* SiO2(101) (α-cristobalite, single SiOH: 4.9 nm⁻²), surface O atom (bonded to H and Si, and to Hf of the adsorbate; level with the adsorbate-free surface's top heavy atom) beside the adsorbed product of the step Hf-O-H* + SiH3(NiPr2) → Hf-O-SiH3* + HNiPr2 (earlier: HfCl4 binds at O-H and loses Cl as HCl, then H2O replaces the grafted group's Cl with OH, releasing HCl (three times)), at a coverage of 0.61/nm²: r2SCAN ΔSCF on r2SCAN+rVV10 geometries (remark: its lab check passed, but had no case like this; the product may have lower forms) O 1s XPS binding energy referred to the vacuum level of the surface before adsorption and calibrated to a single measured peak 539.68 eV, oxygen 1s core-electron binding energy shift (ΔCEBE) from the same level in the substrate 1.71 eV, initial-state part of BE(O 1s) − BE(substrate O 1s) 1.41 eV, ΔBE_final(O 1s) vs. substrate peak 0.30 eV
* hydroxylated monoclinic HfO2(-111) surface (2.3 terminal OH/nm², 2.3 bridging OH/nm²), surface O atom (bonded to H and Hf, and to Si of the adsorbate; 0.2 Å above the adsorbate-free surface's top heavy atom) beside intact adsorbed Si(nPr)Cl3, at a coverage of 0.76/nm²: r2SCAN ΔSCF on r2SCAN+rVV10 geometries (remark: its lab check passed, but had no case like this; at best metastable, as a reacted form is lower) O 1s XPS binding energy referred to the vacuum level of the surface before adsorption and calibrated to a single measured peak 538.15 eV, oxygen 1s core-electron binding energy shift (ΔCEBE) from the same level in the substrate 2.95 eV, initial-state part of BE(O 1s) − BE(substrate O 1s) 1.79 eV, ΔBE_final(O 1s) vs. substrate peak 1.16 eV
* clean Ir(111), O atom (bonded to C and Al, and to Ir of the surface) of intact adsorbed AlMe2(OiPr), at a coverage of 0.98/nm²: r2SCAN ΔSCF on r2SCAN+rVV10 geometries (remark: its lab check passed, but had no case like this; partly dissociated, with a bond stretched by over 18%) EB(O 1s) (EF = 0, calibrated to one experimental line) 531.03 eV
* Ru(0001) surface with a 1/4 ML p(2×2) oxygen adlayer in hcp hollow sites, surface O atom (bonded to 2 Ru, and to Hf of the adsorbate; 0.5 Å above the adsorbate-free surface's top heavy atom) beside intact adsorbed HfI4, at a coverage of 0.99/nm²: RPBE ΔSCF on r2SCAN+rVV10 geometries (remark: its lab check passed, but had no case like this; partly dissociated, with a bond stretched by over 18%; a bond of the surface opens) EB(O 1s) (EF = 0, calibrated to one experimental line) 530.03 eV
* Mo(110), with half a layer of O in threefold hollows (2×1), O atom (bonded to C; O-C 1.13 Å) of intact adsorbed Mo(CO)6, coverage 0.89 per nm²: r2SCAN ΔSCF on r2SCAN+rVV10 geometries (remark: its lab check passed, but had no case like this; at best metastable, as a reacted form is lower) EB(O 1s) (EF = 0, calibrated to one experimental line) 533.09 eV
* clean Cu(111), O atom (bonded to H and C, and to Cu of the surface) of intact adsorbed ethylene glycol, at a coverage of 1.14/nm²: r2SCAN ΔSCF on r2SCAN+rVV10 geometries EB(O 1s) (EF = 0, calibrated to one experimental line) 532.87 eV
* Al2O3 (amorphous, 7.2 surface OH per nm²), surface O atom (bonded to H and 2 Al; donating an H bond to O; 2.5 Å below the adsorbate-free surface's top heavy atom) beside reacted PCl3 (split into Cl2P (on O) and HCl (with H from the slab, with no bond to the surface)), at a coverage of 0.90/nm²: PBEsol ΔSCF on r2SCAN+rVV10 geometries (remark: its lab check passed, but had no case like this; one small patch, and a learned potential made the glass; the surface is metastable, as it has a lower form; other products may be lower) O 1s XPS binding energy referred to the vacuum level of the surface before adsorption and calibrated to a single measured peak 537.75 eV, oxygen 1s core-electron binding energy shift (ΔCEBE) from the same level in the substrate 1.71 eV
* bare, unpassivated amorphous InGaZnO4, surface O atom (bonded to Zn and Ga, and to Si of the adsorbate; 0.5 Å below the adsorbate-free surface's top heavy atom) beside intact adsorbed SiH(NMe2)3, at a coverage of 0.86/nm²: PBEsol ΔSCF on r2SCAN+rVV10 geometries (remark: its lab check passed, but had no case like this; one small patch, and a learned potential made the glass; at best metastable, as a reacted form is lower; a bond of the surface opens) O 1s XPS binding energy referred to the vacuum level of the surface before adsorption and calibrated to a single measured peak 535.98 eV, oxygen 1s core-electron binding energy shift (ΔCEBE) from the same level in the substrate -0.11 eV